Computed values

formula & space group & method & remark & energy of mixing from AgSnSb and AuSnSb in the F-43m structure [meV/atom] \\
\hline
Ag$_{3}$AuSn$_{4}$Sb$_{4}$ (silver gold tin antimonide) & P$\bar{4}$3m, no. 215 & LDA & doubtful: it includes the strain energy of another functional's geometry & 1.557 \\